Computed values

RbK4Bi2 (R-3m) by r2SCAN+rVV10 -> frequency of ²⁰⁹Bi's highest NQR line 175.91 MHz
orthorhombic DyNaO₆Ti₂ (Pmn2₁) by r2SCAN -> formation energy -3.33 eV per atom